When anatase TiO2 with 5 Ge for Ti in 8 formula units (one quasi-random cell, stress-free, space group P2, the ideal anatase cell's axes a ≤ b) is calculated with PBEsol on r²SCAN+rVV10 geometries (remark: not checked against measurements), the mean Born effective charge Z*_aa of Ti is 5.22 e, the average Born dynamical charge of Ti along b is 5.22 e, the avg. Ti Born effective charge (BEC, cc component) is 5.04 e, the mean Born effective charge Z*_aa of Ge is 4.65 e, the average Born dynamical charge of Ge along b is 4.65 e and the avg. Ge Born effective charge (BEC, cc component) is 4.28 e.

When the gas-phase reaction La(iPr-amd)3 → La(iPr-amd)2 + iPr-amd (iPr-amd: N,N'-diisopropylacetamidinato) is calculated with ωB97M(2)//PBE0-D3(BJ) (remark: not checked against measurements; the functionals disagree widely), the bond dissociation energy at 298 K (as an enthalpy) is 476.8 kJ mol⁻¹.

When O on a lattice site in Si-I (charge 0, atom: Si with 1 O at 1.69 Å and 3 Si at 2.34 to 2.47 Å, 1.7 Å from the defect) is calculated with PBEsol ΔSCF on r²SCAN geometries (remark: such values missed their lab check; one k-point can split like atoms by about 0.3 eV; the frozen core may make Si's shifts 10 to 20% too large), the Si 2p core-level binding energy shift from the defect-free crystal is 0.95 eV.

We ran HSE06 on r²SCAN geometries on an In atom (with a share of the trapped electrons; neighbours O at 2.17, 2.21, 2.25 and 2.27 Å; nearest metal Ga at 2.74 Å; 1.7 Å from the defect) at an O vacancy (charge 0; the missing O was bonded to 1 In, 1 Ga and 2 Zn; nearest metals In at 1.7 Å, Ga at 1.7 Å, Zn at 2.4 Å, Zn at 2.8 Å and In at 3.6 Å) in amorphous InGaZnO4 (remark: such values missed their lab check, which had only other elements; a learned potential made the glass) and found that its nuclear quadrupole interaction constant C_Q(¹¹⁵In) is 157 MHz and its η_Q is 0.60.

We ran r2SCAN on an oxygen divacancy in monoclinic Ga₂O₃ (on the O site with 3 Ga neighbours at a mean 1.87 Å and the O site with 3 Ga neighbours at a mean 1.87 Å, net spin 1 μB at charge +1 and 0 μB at charge 0, in a metastable form at charge +1) (remark: one charge is never the lowest (negative U); the host also self-traps holes; such energies were too low in their lab check) and found that its E_em^vert (h⁺ capture, initial q = 0) is 0.15 eV and its optical ionization energy (vertical) for hole detrapping from charge +1 is 2.35 eV.

When the aqueous cleavage of the Si-O bond of Si(CH(CH3)2)(OH)2-OSiH3 (a cluster model of a low-k film or a silane's monolayer) by OH⁻ (3 further explicit waters, etchant at 1 mol/L, associative path) is calculated with B3LYP-D4/C-PCM (remark: this method missed its lab check), the Gibbs free energy increase at 25 °C between the two points that define the ωB97M-V barrier is 71.7 kJ mol⁻¹.

We ran scalar-relativistic ωB97M-V on an isolated pair of neutral N and Cr atoms (lowest electronic state found, relative to the separate atoms) (remark: not checked against measurements) and found that its E_int at R = 0.35 Å is 1000.9 eV, its E_int at R = 0.4 Å is 721.8 eV, its E_int at R = 0.45 Å is 528.7 eV, its E_int at R = 0.5 Å is 386.2 eV, its E_int at R = 0.6 Å is 205.6 eV and its E_int at R = 0.7 Å is 108.5 eV.

We ran r²SCAN+rVV10 on the etch step (*O)3SiF + CH2F2(g) → (*O)2SiF2 + *OCH2F (CH2F2 breaking the Si-O back bond) on OH-terminated α-cristobalite SiO₂(101) (4.9 single silanols/nm²) (1.63 nm² cell) and found that its r(Si–F) for the newly formed bond, product is 1.57 angstrom and its r(O–C) for the newly formed bond, product is 1.40 angstrom.